{"compound": "the gas-phase ion-pair formation e⁻ + SiF4(NMe3) → SiF4⁻ + NMe3⁺ + e⁻", "method": "B2GP-PLYP-D3(BJ)//ωB97X-D3(BJ)", "remark": "not checked against measurements", "thermodynamic threshold energy at 0 K [eV]": 8.61}
{"compound": "dipolar dissociation (DD) channel e⁻ + CFCl2I → I⁻ + [CFCl2]⁺ + e⁻ (gas phase)", "method": "PBE0-D3(BJ)//ωB97X-D3(BJ)", "remark": "not checked against measurements", "thermodynamic threshold energy at 0 K [eV]": 7.04}
{"compound": "gas-phase dissociative electron attachment e⁻ + In(CH2Ph)Cl2 → In(CH2Ph)Cl⁻ + Cl", "method": "r2SCAN-D4//ωB97X-D3(BJ)", "remark": "not checked against measurements", "thermodynamic threshold energy at 0 K [eV]": 1.36}
{"compound": "gas-phase electron-impact dissociative ionization RuO2(OH)2 + e⁻ → O⁺ + RuO(OH)2 + 2e⁻", "method": "r2SCAN-D4//ωB97X-D3(BJ)", "remark": "not checked against measurements; a ground state's spin is unsure", "thermodynamic threshold energy at 0 K [eV]": 18.29}
{"compound": "gas-phase dissociative ionization e⁻ + HfBr(NMe2)3 → HfBr(NMe2)2 + NMe2⁺ + 2 e⁻", "method": "ωB97M-V//ωB97X-D3(BJ)", "remark": "not checked against measurements; a ground state's spin is unsure; the ion is taken intact, though it has a lower isomer", "thermodynamic threshold energy at 0 K [eV]": 13.07}
{"compound": "dipolar dissociation (DD) channel e⁻ + TiCl3(NH3) → Cl⁻ + [TiCl2(NH3)]⁺ + e⁻ (gas phase)", "method": "PBE0-D3(BJ)//ωB97X-D3(BJ)", "remark": "not checked against measurements", "thermodynamic threshold energy at 0 K [eV]": 7.72}
{"compound": "electron-impact dissociative attachment of SiF2Br gas forming SiF2 and Br⁻", "method": "CCSD(T)//ωB97X-D3(BJ)", "remark": "not checked against measurements", "thermodynamic threshold energy at 0 K [eV]": -1.41}
{"compound": "SiH3⁺ + AlCl2 + 2e⁻ fragmentation channel of gas-phase Al(SiH3)Cl2 under electron impact", "method": "CCSD(T)//ωB97X-D3(BJ)", "remark": "not checked against measurements", "thermodynamic threshold energy at 0 K [eV]": 11.13}
{"compound": "the gas-phase dissociative electron attachment e⁻ + AgCl(C2H4) → AgCl⁻ + C2H4", "method": "CCSD(T)//ωB97X-D3(BJ)", "remark": "not checked against measurements", "thermodynamic threshold energy at 0 K [eV]": -0.38}
{"compound": "the gas-phase dissociative electron attachment e⁻ + BMe(OtBu) → BMe + OtBu⁻", "method": "PBE0-D3(BJ)//ωB97X-D3(BJ)", "remark": "not checked against measurements", "thermodynamic threshold energy at 0 K [eV]": 3.23}
{"compound": "electron ionization of gaseous CdF with loss of a neutral fluorine atom to leave Cd⁺ + 2e⁻", "method": "r2SCAN-D4//ωB97X-D3(BJ)", "remark": "not checked against measurements", "thermodynamic threshold energy at 0 K [eV]": 11.58}
{"compound": "gas-phase dissociative electron attachment e⁻ + InMe2(CH2Ph) → InMe2 + CH2Ph⁻", "method": "PBE0-D3(BJ)//ωB97X-D3(BJ)", "remark": "not checked against measurements", "thermodynamic threshold energy at 0 K [eV]": 1.32}
{"compound": "gas-phase DEA pathway of AlH(NH2)2 with AlH(NH2)⁻ as the ionic fragment and NH2 as the neutral fragment", "method": "B2GP-PLYP-D3(BJ)//ωB97X-D3(BJ)", "remark": "not checked against measurements", "thermodynamic threshold energy at 0 K [eV]": 3.72}
{"compound": "gas-phase electron-impact dissociative ionization SbI2 + e⁻ → I⁺ + SbI + 2e⁻", "method": "r2SCAN-D4//ωB97X-D3(BJ)", "remark": "not checked against measurements", "thermodynamic threshold energy at 0 K [eV]": 12.46}
{"compound": "electron-impact dissociative attachment of PtF3 gas forming PtF2 and F⁻", "method": "CCSD(T)//ωB97X-D3(BJ)", "remark": "not checked against measurements", "thermodynamic threshold energy at 0 K [eV]": -1.17}
{"compound": "dissociative electron attachment to gas-phase IrF3(NH2) forming NH2⁻ and IrF3", "method": "ωB97M-V//ωB97X-D3(BJ)", "remark": "not checked against measurements", "thermodynamic threshold energy at 0 K [eV]": 2.37}
{"compound": "gas-phase ion-pair formation e⁻ + (CH2SiH2)2 → C2H7Si2⁺ (SMILES [CH]1[SiH2]C[SiH2]1) (rearranged) + H⁻ + e⁻", "system": "parent molecule: 1,3-disilacyclobutane", "method": "r2SCAN-D4//ωB97X-D3(BJ)", "remark": "not checked against measurements", "thermodynamic threshold energy at 0 K [eV]": 9.95}
{"compound": "the gas-phase ion-pair formation e⁻ + GeFCl3 → GeFCl2⁺ + Cl⁻ + e⁻", "method": "r2SCAN-D4//ωB97X-D3(BJ)", "remark": "not checked against measurements", "thermodynamic threshold energy at 0 K [eV]": 9.20}
{"compound": "the gas-phase ion-pair formation e⁻ + ScCl2(OiPr) → ScCl(OiPr)⁺ + Cl⁻ + e⁻", "method": "ωB97M-V//ωB97X-D3(BJ)", "remark": "not checked against measurements", "thermodynamic threshold energy at 0 K [eV]": 7.89}
{"compound": "gas-phase dissociative electron attachment e⁻ + Ga(allyl)Me2 → Ga(allyl)Me + CH3⁻", "method": "B2GP-PLYP-D3(BJ)//ωB97X-D3(BJ)", "remark": "not checked against measurements", "thermodynamic threshold energy at 0 K [eV]": 3.18}
{"compound": "gas-phase DEA pathway of TiH3(SH) with TiH3⁻ as the ionic fragment and SH as the neutral fragment", "method": "B2GP-PLYP-D3(BJ)//ωB97X-D3(BJ)", "remark": "not checked against measurements", "thermodynamic threshold energy at 0 K [eV]": 2.23}
{"compound": "gas-phase dissociative electron attachment e⁻ + SiH3(nBu) → SiH3⁻ + nBu", "method": "B2GP-PLYP-D3(BJ)//ωB97X-D3(BJ)", "remark": "not checked against measurements", "thermodynamic threshold energy at 0 K [eV]": 2.31}
{"compound": "gas-phase dissociative electron attachment e⁻ + PH2(NMe2) → PH(NMe2)⁻ + H", "method": "CCSD(T)//ωB97X-D3(BJ)", "remark": "not checked against measurements", "thermodynamic threshold energy at 0 K [eV]": 2.37}
{"compound": "the gas-phase dissociative electron attachment e⁻ + PbOCl2 → PbOCl⁻ + Cl", "method": "CCSD(T)//ωB97X-D3(BJ)", "remark": "not checked against measurements", "thermodynamic threshold energy at 0 K [eV]": -1.52}